vitreous LaAlO$_{3}$, reaction Al-O + HCl → Al-Cl + H-O of one molecule with one Al-O bond, one low-TS site: 1.74 Å Al–O bond, target Al with 4 O nearest neighbours, departing O with 2 Al and 1 La nearest neighbours at angles of 114° and 139° to the bond, after reaction (product) by r²SCAN+rVV10 (remark: a learned potential made the glass; other bonds change too; the molecule falls apart with no barrier; the attacked bond doesn't fully break) -> attacked-Al Bader charge 2.48 e, leaving O Bader charge -1.53 e, Bader charge on the Cl atom of the molecule -0.78 e, Bader charge on the transferred H atom 0.64 e
monolayer NbOCl$_{2}$ in the NbOI$_{2}$ structure, at -1% biaxial strain, uniform polarization reversal at fixed lattice, s is the path length over all atoms by r²SCAN+rVV10 (remark: not checked against measurements) -> energy relative to the initial state at s = 0.03 Å 1.4 meV per 8-atom cell, energy relative to the initial state at s = 0.07 Å 4.0 meV per 8-atom cell, energy relative to the initial state at s = 0.11 Å 5.7 meV per 8-atom cell, energy relative to the initial state at s = 0.27 Å 0.7 meV per 8-atom cell, energy relative to the initial state at s = 0.42 Å 4.9 meV per 8-atom cell
gaseous Se(NMe2)(OH), name: (dimethylamido)(hydroxo)selenium by G0W0@ωB97X-D3(BJ)//ωB97X-D3(BJ) (remark: not checked against measurements) -> binding energy of the occupied level numbered 13 from the HOMO, degenerate sets counted once 22.7 eV, binding energy of the occupied level numbered 14 from the HOMO, degenerate sets counted once 23.3 eV, binding energy of the occupied level numbered 15 from the HOMO, degenerate sets counted once 28.4 eV, binding energy of the occupied level numbered 16 from the HOMO, degenerate sets counted once 31.0 eV
In-doped ZnTe (F-43m, 6.25% of Zn sites substituted, 1.1×10²¹ cm⁻³), neutral dopant repeated periodically, cell clamped at the dopant-free r2SCAN+rVV10 lattice, SO coupling ignored by TASK on r²SCAN geometries (remark: not checked against measurements) -> computed average majority-spin In s-level energy in the gap above the valence-band edge 1.93 eV, computed onset of the majority-spin In s-derived gap state above the VBM 1.72 eV, computed top of the majority-spin In s level in the gap above the valence band edge 2.00 eV, occupancy of the majority-spin In s-like gap state 100 %, In-projected weight of the majority-spin In s level within the bandgap 28 %
amorphous ternary oxide containing indium and zinc in a mole ratio of 1 to 1, O atom (bonded to 1 In and 2 Zn at 1.94 to 2.04 Å), pristine, quenched model 7 by HSE06 on r²SCAN geometries (remark: such values missed their lab check; a learned potential made the glass) -> C_Q(¹⁷O) 5.08 MHz
tetragonal hafnium silicate (HfSiO$_{4}$) in No. 141, Hf-site Fe ($\mathrm{Fe_{Hf}}$), spin magnetic moments of 7 and 6 μB in charge states +1 and 0, respectively, metastable in charge state 0 by DFT (r2SCAN) (remark: one charge would lose its carrier to a band; depends on the cell's size; such energies were too low in their lab check) -> vertical optical emission energy, conduction band to defect, charge +1 before capture 5.78 eV, vertical optical ionization energy, hole to the valence band, initial charge state +1 0.21 eV
gaseous Pd(OH)(hfac), name: (hexafluoroacetylacetonato)(hydroxo)palladium by PBE0-D3(BJ)//ωB97X-D3(BJ) (remark: not checked against measurements) -> IE_v 9.17 eV, adiabatic ionization energy 8.98 eV, electron affinity (vertical) 2.24 eV, adiabatic EA 2.74 eV, vertical detachment energy of the anion 3.42 eV
cubic iridium (Ir) in No. 225, cleavage along a (111) plane doped with Sc at Ir sites, scandium sheet concentration 3.91/nm², equivalent to 1 in every 4 primitive planar cells, neutral supercell, split at an interlayer distance of 2.22 Å by r²SCAN+rVV10 on r²SCAN geometries (remark: the same calculation in r2SCAN missed its lab check) -> change in relaxed ideal work of fracture per Sc atom (energy at the new surface minus that in the bulk, negative if embrittling) -0.38 eV, relaxed (W$_{sep}$ − W$_{sep}$,pure)/W$_{sep}$,pure -4.0 %
Rh(EtCp)(cod) adsorbed on Rh(111) precovered with 5.7 NH per nm², 1.57 nm² cell, cod: 1,5-cyclooctadiene by rev-vdW-DF2 (remark: this method missed its lab check on clean surfaces; it binds differently on the clean surface) -> change in adsorption energy relative to the clean surface (positive = weaker binding) 0.56 eV
Sr-site-substituted SrHfO$_{3}$ in the perovskite structure (1 Zn per 8 f.u.), no residual stress, S.G. Pm by DFT-PBEsol (remark: not checked against measurements) -> lowest Γ-point optical phonon frequency (40-atom cell, no LO-TO splitting) 70 cm^-1, highest Γ-point optical phonon frequency (40-atom cell, without LO-TO splitting) 816 cm^-1
α-cristobalite SiO2(101) with 4.9 single silanols per nm², reaction O-Ti(C5H5)(NMe2)2* + NH3 → O-Ti(C5H5)(NH2)(NMe2)* + HNMe2 (co-reactant's ligand exchange; following O-H* + TiCp(NMe2)3 → O-Ti(C5H5)(NMe2)2* + HNMe2; the grafted Ti is bonded to one O of the surface), 1.63 nm² cell by transition-state theory on rev-vdW-DF2//r²SCAN+rVV10 (remark: r2SCAN+rVV10 missed its lab check on barriers; a higher saddle may lie on the way) -> lg(r/s⁻¹) per vacant site for reaction from the gas phase at 100 °C and 1 Torr -2.3, lg(r/s⁻¹) per vacant site for reaction from the gas phase at 200 °C and 1 Torr -1.6, lg(r/s⁻¹) per vacant site for reaction from the gas phase at 300 °C and 1 Torr -1.1, lg(r/s⁻¹) per vacant site for reaction from the gas phase at 400 °C and 1 Torr -0.7, decadic logarithm of the unimolecular rate constant (s⁻¹) for reaction of the adsorbed complex at 100 °C -0.7, decadic logarithm of the unimolecular rate constant (s⁻¹) for reaction of the adsorbed complex at 200 °C 1.8
Bi_Nb in a-NbN, mean of the per-site values by RPBE on r²SCAN geometries (remark: not checked against measurements; a learned potential made the glass; sites were chosen for an easy hop of the host's atom) -> vacancy exchange barrier with a neighboring Nb vacancy 0.70 eV